Simulation summary

With r²SCAN+rVV10, we obtain for a shorted capacitor of wurtzite GaN (0001) between N-ended ZrN(111) electrodes (8 cation planes thick, rock-salt ZrN strained to fit the film, abrupt single-domain model, planes counted from the interface that the polarization points away from) (remark: not checked against measurements) a mean cation Bader charge in cation plane 7 of 1.62 e and a mean cation Bader charge in cation plane 8 of 1.63 e.
With r²SCAN-D4//ωB97X-D3(BJ), we obtain for the HfCl₃⁺ + OAc + 2e⁻ channel in electron ionization of gas-phase HfCl₃(OAc) (remark: not checked against measurements) a thermochemical threshold energy at 0 K of 13.12 eV.
With scalar-relativistic PBE0, we obtain for a neutral Ne atom interacting with a neutral Na atom in vacuum (head-on approach along the lowest potential curve found, at the stated c.m. energy) (remark: not checked against measurements) a distance of closest approach (at 1000 eV) of 0.3178 Å and a distance of closest approach (at 3000 eV) of 0.1859 Å.
Calculations on an O atom (bonded to 2 In and 1 Zn; 2.79 Å from the defect) at interstitial H (charge -1; as H on metal; nearest metals Zn at 1.6 Å, Zn at 1.7 Å, Zn at 2.9 Å, Zn at 3.1 Å and In at 3.3 Å) in a-InGaZnO₄ at a low density of 5.53 g/cm³ with LAK on r²SCAN geometries (remark: such values missed their lab check; a learned potential made the glass; usually not the lowest form at this charge) yield a quadrupole coupling C_Q of ¹⁷O of 4.76 MHz.
With HISS, we obtain for a Si-on-N antisite defect in β-trisilicon tetranitride (3-fold Si-coordinated N site, mean distance 1.73 Å, total magnetic moment 0 μB for q = +1 and 1 μB for q = 0) (remark: one charge is never the lowest (negative U); such values missed their lab check) a relaxation energy (charge +1, from the geometry of charge 0) of 1.39 eV, a Huang Rhys factor (charge +1, from the geometry of charge 0) of 23, an effective phonon energy (charge +1, along the +1/0 configuration coordinate) of 56 meV, a relaxation energy (charge 0, from the geometry of charge +1) of 1.53 eV, a Huang Rhys factor (charge 0, from the geometry of charge +1) of 44 and an effective phonon energy (charge 0, along the +1/0 configuration coordinate) of 31 meV.
Calculations on an O atom (bonded to 3 Ga at 1.88 to 1.90 Å) (the 3rd highest in coupling of 3 such) in amorphous form of Ga₂O₃ (melt-quench model no. 1, without defects) with LAK on r²SCAN geometries (remark: such values missed their lab check; a learned potential made the glass; the sign means little, as η is near 1) yield a quadrupole coupling C_Q of ¹⁷O of -3.04 MHz.
Calculations on W_i in amorphous Zr₄₁Si₁₁N₄₈ (largest-void insertion with ionic relaxation, mean of the per-site values) with RPBE on r²SCAN geometries (remark: not checked against measurements; a learned potential made the glass) yield a solution energy (against bulk W) of 1.67 eV.
Calculations on a Si atom (in Cl2Si; bonded to 2 Cl, and to 2 O of the surface) of the adsorbed product of the step O-H* + O-SiCl3* → (O)2SiCl2* + HCl (earlier: SiCl4 binds at O-H and loses Cl as HCl) on non-crystalline SiO₂ carrying 4.1 OH per nm² of surface (adsorbate coverage of 0.69 per nm²) with HSE06 ΔSCF on r²SCAN+rVV10 geometries (remark: not checked against measurements; one small patch, and a learned potential made the glass; the surface is metastable, as it has a lower form; the product may have lower forms) yield a core-level Si 2p3/2 binding-energy shift (relative to Si bonded to 4 Cl in gaseous SiCl4) of -0.69 eV.